Q: What does DFT (PBEsol) give for a (010) slab of CdHgZnTe3 [Imm2] (thickness t = 9.0 Å)?
A: The ⟨d_NN⟩ is 2.683 Å, the film thickness measured between the outermost atomic centers is 7.256 Å and the shortest interatomic distance is 2.582 Å.

Q: What does SevenNet-l3i5 (machine-learned potential) give for a neutral Al vacancy in TiCo2Al [P4/mmm] (32-atom cell, from the pure elements)?
A: The E_f is 2.98 eV.

Task: estimate the DFT-LDA result for a 2D sheet of 3R-MoS2 [R3m] (layer number N = 1) (remark: doubtful: it includes the strain energy of another functional's geometry).
Answer: ΔE_f -1.05 eV atom⁻¹

Task: estimate the r2SCAN meta-GGA result for a 2D sheet of ordered NbTe1.5S0.5.
Answer: workfunction 5.30 eV

Task: estimate the r²SCAN+rVV10 result for ZrRuP [Pnma].
Answer: near-Fermi-level density of states (DOS, window half-width ≈ 0.4 eV) 0.512 states/eV per atom

Q: What does DFT (PBE) give for a (0001) slab of α-quartz SiO2 (thickness t = 9.1 Å)?
A: The E_vac − E_CBM is 4.73 eV.
Experimentally, SiO2 (phase not stated) has an electron affinity of 0.9 eV.

Task: estimate the rev-vdW-DF2 result for a sheet of graphite (C) [P63/mmc] (5 layers).
Answer: ⟨d_NN⟩ 1.424 Å, vertical distance between the top and bottom atoms 13.26 Å and average interlayer distance d 3.315 Å

Task: estimate the LAK result for a (0001) slab of phenacite-type Ge3N4 (thickness t = 7.7 Å).
Answer: E_vac − E_CBM 4.89 eV

Task: estimate the DFT-LDA result for a (100) slab of FeCl2 [P4_2/mnm] (thickness t = 11.9 Å) (remark: not the ground state).
Answer: near-Fermi-level density of states (DOS, window half-width ≈ 0.2 eV) 1.068 states/eV per atom, spin polarization near E_F -100 % and largest local spin magnetic moment μ_spin 3.550 μB

Task: estimate the DFT (PBEsol) result for LaYAg2W4O16 [C2].
Answer: average distance between La and its 8 nearest neighbours 2.462 Å and average distance between Y and its 8 nearest neighbours 2.383 Å

Q: What does PBE+U+D3 give for Cu at the Mg position (Cu_{Mg}) in cubic perovskite KMgF3 (substituted fraction x = 1/7)?
A: The total spin magnetic moment of the cell is 1 μB and the largest local spin magnetic moment μ_spin is 0.838 μB.

Task: estimate the DFT (PBE) result for a (110) thin film of IrV (thickness ≈ 8 Å, Al substituted for the outermost Ir).
Answer: workfunction 4.39 eV

Q: What does MACE-MPA-0 (machine-learned potential) give for a (001) slab of cubic NbC (thickness t = 13.5 Å)?
A: The γ_surf is 1.56 J m⁻².
In experiments on NbC (Fm-3m), the mean surface energy is 2.35 J/m².

Task: estimate the DFT (PBEsol) result for Si3Ge2C3 [Fmm2].
Answer: average volume per atom 13.2 Å³ per atom

Task: estimate the DFT (PBEsol) result for NaCl-type SrTe.
Answer: average volume per atom 36.0 Å³ per atom

Q: What does DFT (PBE) give for TiGeO4 [Cmmm]?
A: The theoretical maximum gap around the Fermi energy is 1.149 eV and the theoretical electronic gap between occupied and empty levels is 1.149 eV.